- BiSbTe2S in R3m: r2SCAN+rVV10 magnetic moment per atom 0.00 μ_B/atom
- OsMo17N36 in Cm: r²SCAN magnetic moment per atom 0.00 μ_B/atom
- cadmium zirconium nitride CdZr3N4 in I4/mmm: r²SCAN magnetic moment per atom 0.00 μ_B/atom
- barium zirconium niobium oxide Ba6ZrNb4O18 in R-3m: HSE06 magnetic moment per atom 0.00 μ_B/atom
- Fe7Ga in Im-3m: r²SCAN magnetic moment per atom 2.25 μ_B/atom
- chromium zirconium tungsten nitride CrZr24W7N48 in Cm: r²SCAN magnetic moment per atom 0.00 μ_B/atom
- LaYO2(O2) in Cm: r²SCAN magnetic moment per atom 0.00 μ_B/atom
- Zr3Pt3Sb4 in I-43d: r2SCAN+rVV10 magnetic moment per atom 0.00 μ_B/atom
- CaTiGeO5 in C2/c: HSE06 magnetic moment per atom 0.00 μ_B/atom
- SrPd3Cu2 intermetallic in P6/mmm: r²SCAN magnetic moment per atom 0.00 μ_B/atom
- barium strontium lanthanum oxide Ba24Sr7LaO32 in R3m: r2SCAN0 magnetic moment per atom 0.00 μ_B/atom
- ordered Ge0.125Si0.875O2 in Immm: r²SCAN magnetic moment per atom 0.00 μ_B/atom